Computed values

With PBEsol ΔSCF on r2SCAN+rVV10 geometries, we obtain for an O atom (in CO; bonded to C) of reacted Mo(CO)6 (split into C5MoO5 (on O) and CO (on W)) on O(2×1)/W(110) with threefold-hollow adsorption at θ_O = 0.5 (surface coverage 0.88 nm⁻²) (remark: not checked against measurements; other products may be lower) a core-level shift (CLS) of O 1s, after addition of the surface's pre-adsorption work function, with respect to O bound to C in the free hexacarbonylmolybdenum(0) molecule of -3.40 eV.

With HSE06 on r2SCAN geometries, we obtain for an In atom (bonded to 5 O; 3.50 Å from the defect) at an O vacancy (charge +2; the missing O was bonded to 2 In and 1 Ga; nearest metals Ga at 2.1 Å, In at 2.4 Å, In at 2.4 Å, Zn at 2.9 Å and In at 3.5 Å) in amorphous In-Ga-Zn oxide (In:Ga:Zn = 10:1:1) (remark: such values missed their lab check, which had only other elements; a learned potential made the glass; the sign means little, as η is near 1) a ¹¹⁵In NQCC (C_Q) of -170 MHz.

Calculations on bulk InSb (F-43m) in which 1.56% of the antimony sites are occupied by tellurium (impurity density 2.3×10²⁰ cm⁻³) (periodically arranged neutral impurities, cell dimensions from r2SCAN+rVV10 for the undoped crystal, no spin-orbit interaction) with TASK on r2SCAN geometries (remark: not checked against measurements) yield a host-core-aligned shift of the valence band maximum (VBM) with doping of -0.031 eV, a Bloch character retained by the valence band edge of 99 %, a fraction of the valence band edge state on tellurium of 0.6 %, an energy shift of the bottom of the conduction band on doping, with the cores of the host atoms lined up of -0.039 eV, a retained spectral weight at the conduction band minimum (CBM) of 99 % and a Te contribution to the conduction band minimum of 0.7 %.

Calculations on interstitial H near the interface of HfO2 on In-terminated InAs(001) (1.3 Å into the InAs from interface 1, the upper cation-terminated (001) face of InAs against HfO2, bonded to 1 O at charge +1, bonded to 1 O at charge -1, Fermi level at the VBM of InAs, against H2 molecules) with HSE (remark: one site in one model; its depth differs with its charge; not checked against measurements) yield a formation energy (q = +1) of -1.25 eV.

With r2SCAN+rVV10, we obtain for the band of the rock of CH3 bonded to Si (the 3rd highest in wavenumber of 3 such; one mode per cell) at the reacting site after the step O-H* + O-SiMe2(NMe2)* → (O)2SiMe2* + HNMe2 (earlier: SiMe2(NMe2)2 binds at O-H and loses NMe2 as HNMe2) on hydroxyl-terminated α-Al2O3(0001) (15.3 μ-OH/nm²) (computational cell 1.4 nm² in area) (remark: such values missed their lab check in r2SCAN+rVV10; the product may have lower forms) a vibrational frequency in the harmonic approximation of 699 cm^-1.

With DD-r2SCAN, we obtain for Tc on Si's site in diamond cubic Si (space group Fd-3m) (net spin 1 μB at charge 0 and 0 μB at charge -1) an acceptor ionization energy (-/0) of 0.44 eV and a (-/0) charge transition level below the CBM of 0.71 eV. In experiments on Si (Fd-3m), the defect level below the conduction band is 0.07 eV (for Tc, acceptor).

With HSE, we obtain for a vanadium substitutional on Ti in antiferrodistortive SrTiO3 (μ_tot(q = 0) = 1 μB, μ_tot(q = -1) = 2 μB) (remark: depends on the cell's size; may include a distortion of the host itself; such energies were too low in their lab check) an E_abs for electron photoemission to the conduction band from q = -1 (vertical) of 1.88 eV and a vertical photoluminescence energy for hole capture at charge -1 of 1.47 eV.

Calculations on the gas-phase dissociative ionization e⁻ + Cr(CO)4(PH3) → Cr(CO)3(PH3)⁺ + CO + 2 e⁻ with ωB97M-V//ωB97X-D3(BJ) (remark: not checked against measurements; far from the other functionals; a ground state's spin is unsure) yield an E_th (thermochemical, 0 K) of 7.20 eV.

With HSE06 on r2SCAN geometries, we obtain for an O atom (neighbours Ga at 1.82 Å (which has 3 O), Ga at 1.86 Å (4 O), Zn at 1.96 Å (4 O); 3.21 Å from the defect) at an O vacancy holding one H (charge 0; as H on metal; the missing O was bonded to 1 Ga and 2 Zn; nearest metals Zn at 1.8 Å, Zn at 2.1 Å, Zn at 2.7 Å, Ga at 2.7 Å and Zn at 2.8 Å) in amorphous gallium zinc oxide with an atomic Ga:Zn ratio of 1:5 (remark: not checked against measurements; a learned potential made the glass; this form is never the stable one in HSE06) an oxygen-17 isotropic hyperfine coupling (HFC) of -55.5 MHz, a smallest-magnitude principal value of the ¹⁷O hyperfine tensor of -40.0 MHz, an oxygen-17 principal hyperfine parameter A of intermediate magnitude of -40.7 MHz and a principal value of A(¹⁷O) with the largest magnitude of -85.8 MHz.

Calculations on one CH4 molecule in amorphous Si46N32C26H28 (SiCN:H, [H] = 21 at.%) (at one cell's bottleneck, in a ring of 10 Si, 6 C and 4 N atoms, centred 1.82 Å from the nearest atom of the undisturbed glass, closest contact H to H 1.73 Å) with r2SCAN+rVV10 (remark: the glass is a bond-switching model; for the intact gas, which may also react with the glass) yield a length of the diffusive jump over the energy barrier of 5.7 Å, a largest shift in position of a glass atom from before to after the hop of 0.2 Å, a migration energy E_m for that individual jump from its shallower side, computed with coarser settings of 0.93 eV and a diffusion barrier of that individual hop from its more stable site, with coarser settings of 1.01 eV.

With LAK on r2SCAN geometries, we obtain for an In atom (with a share of the trapped electrons; neighbours O at 2.14, 2.16 and 2.26 Å; nearest metal Zn at 2.56 Å; 3.63 Å from the defect) at interstitial H (charge -1; as a hydroxyl; nearest metals Zn at 2.3 Å, Zn at 2.4 Å, Ga at 2.6 Å, Zn at 2.6 Å and In at 3.0 Å) in amorphous phase of In-Ga-Zn-O with 1:3:6 cation stoichiometry (remark: such values missed their lab check, which had only other elements; a learned potential made the glass; metals trap two of the electrons, and in HSE06 such forms are almost never as stable as charge +1; includes a lasting rearrangement of the glass) a ¹¹⁵In NQCC (C_Q) of 389 MHz and an EFG tensor asymmetry of 0.86.

Calculations on a periodically ordered alloy containing 1 Bi_Mo per 16 Mo lattice sites in Mo (space group Im-3m) (Mo15Bi (Pm-3m), neutral cell, [100] uniaxial tension with lateral and shear stresses relaxed) with GGA-PBEsol (remark: not checked against measurements; earlier instabilities weren't tested) yield an ideal tensile strength (first maximum of the true stress) of 20.9 GPa, a nominal tensile strain at the stress maximum of 12.5 % and an ideal tensile strength change (σ_alloy − σ_host)/σ_host of -30.7 %.

With LAK on r2SCAN geometries, we obtain for an In atom (with a share of the trapped electrons; neighbours O at 2.15, 2.18, 2.19 and 2.32 Å; nearest metal In at 2.88 Å; 2.01 Å from the defect) at an O vacancy (charge 0; the missing O was bonded to 3 In; nearest metals In at 1.8 Å, In at 2.0 Å, In at 2.6 Å, In at 3.5 Å and In at 3.8 Å) in amorphous In2O3 (a-In2O3) (remark: such values missed their lab check, which had only other elements; a learned potential made the glass; the structure isn't a minimum in HSE06; the sign means little, as η is near 1) a ¹¹⁵In NQCC (C_Q) of 233 MHz and an EFG tensor asymmetry of 0.95.

Calculations on atomic O adsorbed on ferromagnetic Ni(100) (1.8 O atoms per nm², energetically preferred site) with rev-vdW-DF2 yield a vertical position of O above the clean surface's outermost atoms of 0.90 Å, a minimum O–Ni interatomic distance of 1.94 Å, a Bader effective charge of O of -0.91 e and a Δm of the slab of -0.2 Bohr magnetons.

With r2SCAN on HSE06 geometries, we obtain for a P–vacancy defect pair (P_Si–V_Zr) in ZrSiO4 (space group I41/amd) (charge 0, spin 1/2, about C1 symmetry, nucleus: Zr with 8 O at 2.12 to 2.28 Å, 4.22 Å from the atom with the most spin) (remark: this charge is never the stable one) a quadrupole interaction constant eQV_zz/h for zirconium-91 of 13.4 MHz and an atomic spin population (Voronoi partitioning) of 0.000 electrons.

With transition-state theory on PBEsol, we obtain for a single Ru adatom at an A step (with a square microfacet), with Si in every third site of its edge, of Ru(0001) (remark: the same calculation in r2SCAN+rVV10 missed its lab check on barriers; a lower route may have been missed; functionals disagree on its spin; the added element's arrangement is assumed) an on-terrace surface-diffusion hopping rate per path at 25 °C of 1.7 s⁻¹, an on-terrace surface-diffusion hopping rate per path at 100 °C of 500 s⁻¹, an on-terrace surface-diffusion hopping rate per path at 250 °C of 330000 s⁻¹ and an on-terrace surface-diffusion hopping rate per path at 400 °C of 1.2e+07 s⁻¹.

With DD-PBE0 on HSE06 geometries, we obtain for B on Si's site next to Be on Si's site in 4H-SiC (space group P63mc) (4H polytype, charge 0, spin 1/2, on the hexagonal site of Si and the hexagonal site of Si, about C1 symmetry, nucleus: C with 1 Be at 1.82 Å and 3 Si at 1.86 to 1.87 Å, with the most spin) (remark: the cell is far too small for this state) an isotropic HFCC for ¹³C of 7.25 MHz, a ¹³C anisotropic hyperfine parameter b (A∥ = a + 2b) of 8.56 MHz and an atomic spin population (Voronoi partitioning) of 0.081 electrons.

Calculations on the reaction of adsorbed cyclo[CCH(O)CHCHCH] with adsorbed O to adsorbed cyclo[C(O)CCHCHCH] and OH on Cu(111) with r2SCAN+rVV10//rev-vdW-DF2 (remark: the same calculation in rev-vdW-DF2 missed its lab check) yield an E_a relative to separately adsorbed reactants of 0.70 eV.

Calculations on a C atom (in C2CoNO3; bonded to O and Co; one of 2 alike) of the adsorbed product of the step Co(CO)3(NO) → Co(CO)2(NO)* + CO on (101)-oriented α-cristobalite SiO2 with a single-silanol surface concentration of 4.9 × 10¹⁴ cm⁻² (surface coverage 0.61 nm⁻²) with HSE06 ΔSCF on r2SCAN+rVV10 geometries (remark: its lab check passed, but had no case like this; the product may have lower forms) yield a C 1s BE (vs. E_vac of the adsorbate-free surface, one-point calibration to experiment) of 293.30 eV.

Calculations on Zn2SnO4 (P4122) with 6.25% Mo substitution for Zn (1.5×10²¹ cm⁻³) (ordered neutral dopant array, site with 6 oxygen neighbours, undoped r2SCAN cell) with r²SCAN (remark: the same calculation in HSE06 missed its lab check) yield a SOC-induced change in the optical effective mass (undoped host, rigid-band approximation, same electron concentration) of 0.0 %.

Calculations on an O atom (bonded to 1 In and 2 Ga; to 2 In and 2 Ga without the defect; 3.14 Å from the defect) at an O vacancy holding one H (charge +1; as H on metal; the missing O was bonded to 3 In; nearest metals In at 2.0 Å, In at 2.1 Å, In at 2.4 Å, Ga at 3.1 Å and Zn at 3.3 Å) in amorphous phase of In-Ga-Zn-O with 2:3:1 cation stoichiometry with r²SCAN (remark: not checked against measurements; a learned potential made the glass; without the cell's charged background, about 0.2 eV higher per unit of positive charge; with the core hole its sign may differ) yield a ΔE_B(O 1s, initial state) with respect to the pristine-film O average of 0.63 eV and an O 1s binding energy shift without final-state effects, relative to the same atom in the absence of the defect of 0.03 eV.

Calculations on an O atom (of a hydroxyl; neighbours In at 2.13 Å (which has 6 O), In at 2.19 Å (5 O), In at 2.30 Å (6 O); H at 1.000 Å; 1.0 Å from the defect) at interstitial H (charge +1; as a hydroxyl; nearest metals Ga at 2.5 Å, In at 2.6 Å, In at 2.6 Å, In at 2.9 Å and In at 2.9 Å) in amorphous indium gallium oxide with an atomic In:Ga ratio of 1:2 with LAK with a full core hole on r2SCAN geometries (remark: such values missed their lab check; a learned potential made the glass; includes a lasting rearrangement of the glass) yield an O K-edge XANES onset shift (same atom, with defect minus without) of 1.83 eV and a defect-induced shift of the same atom's O K-edge absorption centroid of 1.39 eV.

With G0W0@ωB97X-D3(BJ)//ωB97X-D3(BJ), we obtain for gaseous ZnMe(Me-amd) (name: (N,N'-dimethylacetamidinato)(methyl)zinc) (remark: not checked against measurements) an ionization energy of occupied level 20, counted from the highest, degenerate levels grouped of 23.7 eV, an ionization energy of occupied level 21, counted from the highest, degenerate levels grouped of 26.4 eV and an ionization energy of occupied level 22, counted from the highest, degenerate levels grouped of 28.9 eV.

With r2SCAN+rVV10, we obtain for a freestanding (001)-oriented tetragonal HfO2 (P42/nmc) thin film with a thickness of 2 cation layers (2 adsorbed H2O per face per 25 Å² surface unit cell, indices based on a 3.6 × 3.6 × 5.2 Å unit cell) (remark: not checked against measurements; it may have no barrier to the lower form; sensitive to the arrangement of H; only metastable) an average bond length d_avg of O coordinated to 4 metal atoms at the surface with higher E_vac of 2.20 Å, a mean atoms-in-molecules (AIM) charge per O atom bonded to 4 cations at the face whose vacuum level lies higher of -1.32 e, an average bond length d of OH with 2 cation neighbors on the higher-vacuum-level side of 2.19 Å and an average net Bader charge of OH with 2 cation neighbors at the higher-vacuum-level surface of -0.68 e.